First-principles data

crystal, symmetry, theory, bulk modulus B_0 [GPa]
EuY17Ga5SiO36, Cm, r2SCAN meta-GGA, 143
copper aluminum phosphide (Cu₁₇AlP₉), "Pmm2, No. 25", r2SCAN meta-GGA, 128